First-principles data

Compound  Functional  Remark  Ta_Ir–V_Ir pair migration barrier along [001] [eV]  Ta_Ir–V_Ir pair migration barrier along [1-20] [eV]  Activation energy for migration of the Ta interstitial or interstitialcy along [001] [eV]  Activation energy for migration of the Ta interstitial or interstitialcy along [1-20] [eV]
diffusion of Ta along the fcc Ir Σ5 (210)[001] symmetric tilt GB  RPBE  the same calculation in r2SCAN missed its lab check  1.72  1.76  1.82  2.22